DFT results

crystal  symmetry  system  functional  remark  result
hexagonal Ti<sub>3</sub>Ni<sub>3</sub>SiP<sub>2</sub>  #189  -  DFT (r2SCAN)  -  energy of formation -1.03 eV/atom
monoclinic cesium lanthanum copper sulfide (CsLa<sub>2</sub>CuS<sub>4</sub>)  #12  -  r2SCAN+rVV10  -  energy of formation -1.86 eV/atom
monoclinic lithium manganese gallium telluride (Li<sub>2</sub>Mn<sub>2</sub>GaTe<sub>5</sub>)  #12  -  DFT (r2SCAN)  -  energy of formation -0.58 eV/atom
Ag2PdCl6  P-31m  gap: own, wavelength: 1100, thickness: 500  r2SCAN with independent particles and r2SCAN's gap, at long wavelengths  -  long-wave refractive index by independent particles 4.10; long-wave birefringence by independent particles 0.253
MgMn2Cl6  P42/mnm  -  r2SCAN+U  -  largest altermagnetic splitting 0.58 eV; lead of the best altermagnetic order over the best other 0.9 meV per magnetic atom
rhombohedral CmHfTa<sub>3</sub>C<sub>5</sub>  #160  -  hybrid DFT (HSE06)  -  volume 12.2 Å³/atom
rhombohedral sodium chromium hydride (NaCrH<sub>4</sub>)  #146  -  DFT (r2SCAN)  -  energy of formation -0.07 eV/atom
Mn2RhTiO6  P1  -  r2SCAN+U  -  energy of formation -2.12 eV/atom
cubic rhodium monohydride (RhH)  #225  -  DFT (r2SCAN)  -  largest atomic moment 0.69 μB; magnetisation 0.57 T; size of the spin polarisation at Fermi level 50 %; lead of parallel spins over the best other order 34 meV per magnetic atom
orthorhombic potassium silver platinum oxide (K<sub>2</sub>AgPtO<sub>4</sub>)  #65  -  DFT (r2SCAN)  -  density 6.32 g/cm³; energy above competing phases 17 meV/atom; cohesive energy 3.67 eV/atom; states at Fermi level 0.10 per eV per atom
chalcopyrite AgFeSe<sub>2</sub>  #122  -  hybrid DFT (HSE06)  -  largest atomic moment 3.73 μB; magnetisation 0.00 T; lead of parallel spins over the best other order -334 meV per magnetic atom
rhombohedral Fe<sub>2</sub>CrO<sub>3</sub>F<sub>3</sub>  #148  -  r2SCAN+U  the magnetic order is undecided  largest atomic moment 4.02 μB; magnetisation 0.00 T; lead of parallel spins over the best other order -137 meV per magnetic atom
monoclinic lead titanium technetium oxide (Pb<sub>2</sub>TiTcO<sub>6</sub>)  #7  -  DFT (r2SCAN)  -  density 8.69 g/cm³; energy above competing phases 7 meV/atom; cohesive energy 5.38 eV/atom
Mg3V2O8  R-3m  -  the RPA on formation and cohesion (on PBEsol's orbitals)  -  cohesive energy by the RPA 5.27 eV per atom; formation energy by the RPA -2.70 eV per atom
Cs3FeSe2I2  Immm  -  r2SCAN+rVV10  -  energy of formation -1.36 eV/atom
Mn7Pd6Ge5  P-62m  -  DFT (r2SCAN)  -  net moment 0.99 μB/atom